DFT results

| Compound | Space group | experimental value | Functional | Remark | E_form [eV atom⁻¹] |
|---|---|---|---|---|---|
| TiSn3S4Se4 | P3m1 | - | PBE+D3(BJ) | - | -0.6 |
| tetragonal Ir2NiCu | I4/mmm, #139 | - | MACE-MPA-0 (machine-learned potential) | - | 0.2 |
| rhombohedral ScIn2AlO6 | R3, #146 | - | LDA | doubtful: it includes the strain energy of another functional's geometry | -2.8 |
| monoclinic HfGeO4 | C2/m, #12 | - | r²SCAN | - | -2.7 |
| monoclinic RbLiMn3O6 | C2, #5 | - | r2SCAN+rVV10 | doubtful: it includes the strain energy of another functional's geometry | -2.0 |
| hexagonal WNbS4 | P-6m2, #187 | - | PBE+D3(BJ) | - | -1.0 |
| trigonal In2GaSbN4 | P3m1, #156 | - | LDA | doubtful: it includes the strain energy of another functional's geometry | -0.1 |
| GaB4N5 | R3m | - | PET-MAD-S 1.6 (machine-learned potential) | - | -0.9 |
| monoclinic YSc2AlN4 | Pm, #6 | - | PET-OMAD-S (machine-learned potential) | - | -1.7 |
| tetragonal WVN2 | P4/mmm, #123 | - | LDA | doubtful: it includes the strain energy of another functional's geometry | -0.8 |
| LiSbF4 | R-3m | - | PBE | - | -2.4 |
| trigonal WTaN2 | P3m1, #156 | - | PET-OMat-S (machine-learned potential) | - | -0.4 |
| monoclinic Hf2ZrMoC4 | C2/m, #12 | - | PBE | - | -0.7 |
| monoclinic W2TaSi3 | Cm, #8 | - | r²SCAN | - | -0.2 |
| kotulskite (PdTe) | P63/mmc, #194 | formation enthalpy -39 kJ/mol, or -0.2 eV/atom (298 K) | r²SCAN | - | -0.4 |
| In2B2N3P | Pmm2 | - | rSCAN | doubtful: it includes the strain energy of another functional's geometry | 0.1 |
| 24R-SiC | - | SiC (cubic, beta, F-43m): formation enthalpy -65.3 kJ/mol (298.15 K) | PBE | - | -0.3 |
| tetragonal Pt4AgZnIn2 | P4/mmm, #123 | - | PBE | - | -0.4 |
| tetragonal RuCu | P4/mmm, #123 | - | revPBE | - | 0.4 |
| tetragonal Na4SrSe2F2 | P4/mmm, #123 | - | PBE+D3(BJ) | - | -1.8 |
| monoclinic ScRh3Co3P4 | Pm, #6 | - | LDA | doubtful: it includes the strain energy of another functional's geometry | -0.9 |
| cubic Cu3Ge | Pm-3m, #221 | - | LDA | - | 0.0 |
| monoclinic Hf5C5O2 | C2/m, #12 | - | WC | doubtful: it includes the strain energy of another functional's geometry | -1.4 |
| orthorhombic CaSrTi2O6 | Pmm2, #25 | - | r2SCAN+rVV10 | doubtful: it includes the strain energy of another functional's geometry | -3.5 |
| trigonal PbMg2Se3 | P-3m1, #164 | - | PBEsol | - | -1.0 |
| monoclinic LaScInBiO6 | Pm, #6 | - | PBEsol | - | -2.4 |
| monoclinic TiVW2 | P2/m, #10 | - | PET-OMat-S (machine-learned potential) | - | 0.0 |
| cubic MnFe2O4 | F-43m, #216 | MnFe2O4 (spinel, Fd-3m): formation enthalpy -292.8 kcal/mol (298 K, galvanic cell EMF) | PBEsol | - | -1.3 |
| rhombohedral PtCoSi4 | R-3m, #166 | - | SevenNet-l3i5 (machine-learned potential) | - | -0.5 |
| rhombohedral InGa3P4 | R3m, #160 | - | MACE-MPA-0 (machine-learned potential) | - | -0.4 |
| trigonal PbSi3C2Ge2 | P3m1, #156 | - | LDA | doubtful: it includes the strain energy of another functional's geometry | 0.3 |
| tetragonal BaSr3V4O12 | P4/mmm, #123 | - | PBE+U | - | -2.9 |